Calculated properties

Ca6Sc2N2Bi3Sb (C2)
functional: PET-OMat-S (machine-learned potential)
V/N: 25.3 Å³ per atom

CrHf2Rh(1 1 0) (P4/mmm, no. 123), 6.8 Å film
functional: HISS
net magnetic moment μ: 0.82 Bohr magnetons per atom

BeSTeZn (Cm, no. 8)
functional: DFT (PBEsol)
effective mass of electrons: 0.39 mₑ

BiLi2O6Ta (R3, no. 146), hafnium at the tantalum position (Hf_Ta), 1 in 7
functional: HLE17
total spin magnetic moment of the cell: 1 Bohr magnetons
max. atomic spin moment ms: 0.367 Bohr magnetons

Ti2CoPd (P4/mmm), (110) surface, 4.0 Å film
functional: r2SCAN+rVV10
remark: doubtful
net magnetic moment μ: 0.23 Bohr magnetons per atom

Ga6La(1 0 1) (P4/nbm, no. 125), 11.8 Å film
functional: DFT (PBEsol)
average DOS within approximately ±0.2 eV of the Fermi level: 0.349 states/eV per atom

BaFeP (P4/nmm)
functional: PBEsol+DMFT
largest screened d-shell local moment in the paramagnetic phase: 0.269 Bohr magnetons
largest unscreened (instantaneous) d-shell local moment: 1.698 Bohr magnetons
mass enhancement m*/m: 1.237

AsGa3In2Sb4(11-20) (R3m, no. 160), 4.4 Å film
functional: HSE06 hybrid DFT
E_vac − E_CBM: 3.59 eV